[scalar-relativistic Hartree-Fock] free pair of neutral neon and phosphorus atoms, zero of energy at infinitely separated atoms, lowest electronic state obtained (remark: not checked against measurements): potential energy of interaction with the atoms 2.4 Å apart = 0.592 eV, potential energy of interaction with the atoms 2.6 Å apart = 0.320 eV, potential energy of interaction with the atoms 2.8 Å apart = 0.172 eV, potential energy of interaction with the atoms 3 Å apart = 0.091 eV
[PBE0-D3(BJ)//ωB97X-D3(BJ)] gaseous GeCl2(OMe2), name: dichloro(dimethyl ether)germanium (remark: not checked against measurements): ionization energy without geometry relaxation = 9.24 eV, IE_ad = 8.57 eV, adiabatic EA with the anion optimized to a complex of weakly interacting fragments = 1.11 eV, VDE of the anionic complex of weakly interacting fragments = 1.90 eV
[LAK on r²SCAN geometries] InGaZnO4 in the amorphous state, H atom (of a hydroxyl; nearest O at 0.983 and 1.80 Å; its O has Ga at 1.96 Å (which has 4 O), Zn at 2.03 Å (4 O), In at 2.48 Å (5 O)) at interstitial H (charge -1; as a hydroxyl; nearest metals Zn at 2.3 Å, Ga at 2.4 Å, Zn at 2.6 Å, Ga at 2.7 Å and Zn at 2.7 Å) (remark: such values missed their lab check, which had only other elements; a learned potential made the glass; the structure isn't a minimum in HSE06; it may ionize in a larger cell; metals trap two of the electrons, and in HSE06 such forms are almost never as stable as charge +1; includes a lasting rearrangement of the glass): ²H quadrupole coupling constant C_Q = 0.233 MHz, quadrupole asymmetry parameter η = 0.02
[PBEsol] 4H-SiC(0001), with one H on each top Si atom, band of the umbrella of CH3 bonded to Si (3 modes per cell) at the reacting site after the step Si-H* + SiMe3(NMe2) → Si-SiMe3* + HNMe2, 1.0 nm² cell (remark: not checked against measurements; the product may have lower forms): integrated IR absorption intensity per cell, polarised along the surface normal = 8.5 km/mol
[non-spin-polarized r²SCAN+rVV10//rev-vdW-DF2] reaction Al(CH3)* → Al* + CH3* on IrAl(110) (remark: the same calculation in rev-vdW-DF2 missed its lab check; these minima needn't be the lowest): forward activation energy from the local minimum immediately preceding the transition state = 1.884 eV, intrinsic reverse barrier from the local minimum adjoining the transition state on the product side = -0.023 eV
[r²SCAN on r²SCAN+rVV10 geometries] clean Co(0001), surface Co atom (bonded to 9 Co, and to 2 F of the adsorbate; 0.2 Å above the adsorbate-free surface's top heavy atom; one of 2 alike) beside the adsorbed product of the step MoF6 → MoF5* + F*, adsorbed at a surface density of 1.19 × 10¹⁴ per cm² (remark: the product may have lower forms): Bader effective charge of cobalt in the ground state = 0.35 e, atoms-in-molecules (AIM) charge on Co with the core vacancy present and its charge counted = 0.19 e, ground-state local spin moment of Co = 2.02 μ_B, spin magnetic moment localised on the cobalt site with the core-level vacancy present = 0.64 μ_B
[HISS] interstitial H near the interface of amorphous Al2O3 on amorphous InGaZn4O7, 1.2 Å into the amorphous InGaZn4O7 from interface 1, bonded to 1 O at charge +1, bonded to 1 In at charge -1 (remark: one site in one model; its depth differs with its charge; the same calculation in HSE06 missed its lab check): effective correlation energy U for defect charge q = 0 = -3.48 eV
[r²SCAN on r²SCAN+rVV10 geometries] Si40O70 model of amorphous SiOₓ with x = 1.75, reaction Si-O + H2O → Si-OH + H-O of one molecule with one Si-O bond, for one representative 1.63 Å Si–O bond, attacked Si coordinated by 4 O, leaving O by 2 Si, Si–O–Si angle 139° (remark: barely checked against measurements; the glass is a bond-switching model; probably about 0.2 eV too low, to judge by coupled cluster on molecules; the highest of 2 saddles; a higher saddle may lie on the way): TS energy (relative to the isolated molecule and bare glass) = 1.67 eV, Ea (from the molecule's lowest state next to the bond) = 2.09 eV
[ωB97M-V/SMD//B3LYP-D4] the aqueous cleavage of the Ge-Si bond of Ge(SiH3)F2-SiH3 (a cluster model of SiGe) by HF2⁻, 3 further explicit waters, etchant at 1 mol/L, associative path (remark: this method missed its lab check): reactant complex (RC) electronic energy relative to infinitely separated reactants = -50.2 kJ mol⁻¹, E_elec rel. to isolated reactants (TS1, Ge-O formation, 2 × H transfer) = 9.7 kJ mol⁻¹, electronic energy of adduct IM1 with respect to the separated reactants = -26.5 kJ mol⁻¹, electronic energy of the second transition state relative to the separated reactants (Ge-F forms, Ge-O breaks and H transfer) = -4.1 kJ/mol, ΔE_elec of INT2 (adduct) vs. separated reactants = -56.8 kJ mol⁻¹, electronic energy of the third transition state relative to the separated reactants (Ge-F forms and H transfer) = 17.0 kJ/mol
[r²SCAN] diamond cubic Si (space group Fd-3m, #227), In–N defect pair (In_Si–N_Si), q = 0, C3v: mean N–Si distance over 3 neighbors of the defect N atom in a 64-site cell with one k-point = 1.923 Å, total spin moment m_spin = 0 μ_B
[r²SCAN ΔSCF] MIM structure with a monoclinic HfO2(010) dielectric, TiN(001) electrodes and 7.5 × 10¹⁴ cm⁻² of excess O, O atom (bonded to 2 Ti at 1.93 to 2.14 Å and 2 Hf at 2.13 to 2.46 Å; 4.6 Å from the defect's centre; 1.9 Å into the monoclinic HfO2(010) from the electrode's outer plane) at an O vacancy (2.1 Å into the monoclinic HfO2(010) from the electrode's outer plane) in a stack (remark: atoms' shifts narrowly missed their lab check; one small model of the interface; includes a wider rearrangement of the stack): EB(O 1s, with defect) − EB(O 1s, same atom without defect) = 0.21 eV
[rev-vdW-DF2] antiparallel BL HfSe2 in the AbC AcB → AbC BaC sliding transition, εxx = εyy = -2%, atomic planes listed from the bottom, A/B/C for anions and a/b/c for cations (remark: not checked against measurements; rough, as the gap is nearly or fully closed; sensitive to the choice of valence shells): line energy of a shear domain wall in the Frenkel-Kontorova model = 0.657 eV/nm, line energy of a tensile domain wall in the Frenkel-Kontorova model = 1.051 eV/nm, tensile soliton width (Frenkel-Kontorova model) = 7.22 nm
[RPBE//r²SCAN+rVV10] clean Ru(0001), reaction CoCp(CO)2 → Co(C5H5)(CO)* + CO* (CoCp(CO)2 = dicarbonyl(cyclopentadienyl)cobalt), surface cell area 1.01 nm² (remark: not checked against measurements): ΔE_rxn (separated reactants → adsorbed products) = -1.83 eV
[CCSD(T)//ωB97X-D3(BJ)] the gas-phase dissociative ionization e⁻ + AlMeF2 → AlMeF + F⁺ + 2 e⁻ (remark: not checked against measurements): 0 K thermochemical limit for the reaction = 24.19 eV
[r²SCAN+rVV10 + transition-state theory with a kT/h prefactor] As dangling bond (back-bonded to two Ga and one Al) near the Al2O3/As-terminated GaAs(001) interface, 1.0 Å into the GaAs from interface 2, the lower As-terminated (001) face of GaAs against Al2O3, total charge 0, reaction: among the atoms of As• + HF, a step that breaks As-H and Al-F and forms As-H and Al-F (remark: one path at one site in one model; a more direct path may be much lower; an end point may not be fully relaxed; more than one step, with one saddle converged; not checked against measurements): log10 of the zero-point-energy-corrected forward reaction frequency in Hz (s⁻¹) at 125 °C = -12.0, log10 of the zero-point-energy-corrected forward reaction frequency in Hz (s⁻¹) at 400 °C = -1.6, log10(k_reverse [s⁻¹]) at 125 °C, incl. ZPE = 2.2, log10(k_reverse [s⁻¹]) at 400 °C, incl. ZPE = 6.8
[RPBE] adsorbed W cluster of size n = 5 on W(110), minimum-energy configuration found, non-reacted with the surface (remark: the same calculation in r2SCAN+rVV10 missed its lab check): cluster binding energy per atom vs. separated adatoms on the surface (positive = bound) = 0.36 eV, detachment energy of one atom to an isolated adatom = 0.38 eV, formation energy per atom relative to the bulk metal = 0.87 eV, per-atom atomization energy of the supported cluster, to free atoms and the bare surface = 6.79 eV, dissociation energy into adsorbed 3-atom and 2-atom clusters = 1.00 eV
[r²SCAN on r²SCAN+rVV10 geometries] FSG (SiOF) with 7 at.% F (modeled as Si36F8O68), reaction Si-O + H2O → Si-OH + H-O of one molecule with one Si-O bond, 3-bond average, typical sites (remark: the same calculation in r2SCAN+rVV10 missed its lab check on reaction energies; the glass is a bond-switching model): reaction energy ΔE referenced to the isolated molecule and the bare glass, negative if favorable = 0.50 eV
[r²SCAN+rVV10] low-cristobalite SiO2(101) with 4.9 single silanol groups per square nanometre, reaction O-SiH2(NEt2)* + O → O-SiH(NEt2)* + OH (hydrogen abstraction by a radical; following O-H* + SiH2(NEt2)2 → O-SiH2(NEt2)* + HNEt2; the grafted Si is bonded to one O of the surface), 1.63 nm² supercell: ZPE correction to the adsorption energy of the unreacted adsorbed state = 0.01 eV, zero-point vibrational energy (ZPVE) correction to the reaction energy between separated reactants and separated products = -0.03 eV
[r²SCAN] amorphous gallium zinc oxide with an atomic Ga:Zn ratio of 1:1, Zn atom (neighbours O at 1.91, 1.93, 1.96 and 2.00 Å; nearest metal Ga at 3.10 Å; 7.06 Å from the defect) at an O vacancy holding one H (charge 0; as H on metal; the missing O was bonded to 1 Ga and 3 Zn; nearest metals Zn at 1.7 Å, Zn at 2.0 Å, Ga at 2.2 Å, Zn at 2.3 Å and Ga at 3.3 Å) (remark: a learned potential made the glass; this form is never the stable one in HSE06): l = 0 component of the spin population in the atom's PAW augmentation sphere = 0.002 electrons, on-site p spin magnetisation within the PAW radius = 0.001 electrons, l = 2 spin population in the atom's PAW augmentation sphere = 0.002 electrons
[r²SCAN+rVV10] Cl-covered Mo(110) at a coverage of 3.6 Cl atoms/nm², starting from the clean surface, reaction 1/2 Cl2(g) → Cl(surface), 0.84 nm² supercell (remark: this method missed its lab check): integral reaction energy at this coverage, averaged from zero coverage = -3.29 eV, average ΔE of reaction over the coverage range from 1.2 per nm² to the present coverage = -3.29 eV
[transition-state theory on ωB97M-V//r²SCAN+rVV10] non-crystalline HfO2 with 6.7 OH nm⁻², on which O-H* + MoO2Cl2 → O-MoO2Cl* + HCl has taken place, reaction MoO2Cl* + H2 → MoHO2* + HCl, 1.19 nm² surface unit cell, gas-phase pressure of 10 Pa (remark: not checked against measurements; no saddle was found; one patch of a glass that a learned potential made): log10 of the net rate per site in s⁻¹ at 150 °C, ignoring competing reactions = -12.8, log10 of the net rate per site in s⁻¹ at 250 °C, ignoring competing reactions = -9.7, log10 of the net rate per site in s⁻¹ at 350 °C, ignoring competing reactions = -7.6, log10 of the net rate per site in s⁻¹ at 450 °C, ignoring competing reactions = -6.0
[r²SCAN+rVV10] ZnEt2 adsorbed on amorphous Al2O3 with 7.2 OH per nm², coverage 0.45 per nm², intact (remark: one small patch, and a learned potential made the glass; the surface is metastable, as it has a lower form; at best metastable, as a reacted form is lower in r2SCAN+rVV10): q_ads (Bader, net) = -0.03 e, adsorption-induced change in vacuum level, ΔE_vac = 0.12 eV
[HSE06 on r²SCAN geometries] amorphous indium gallium oxide with an atomic In:Ga ratio of 1:1, O atom (bonded to 1 In and 2 Ga at 1.80 to 2.24 Å), defect-free, melt-quenched sample 3 (remark: such values missed their lab check; a learned potential made the glass; the sign means little, as η is near 1): ¹⁷O NMR quadrupolar coupling parameter C_Q = 4.61 MHz
[PBE0-D3(BJ)//ωB97X-D3(BJ)] gas-phase dissociative ionization e⁻ + SiCl2(py) → SiCl2⁺ + pyridine + 2 e⁻, py: pyridine (remark: not checked against measurements): 0 K thermochemical limit for the reaction = 10.56 eV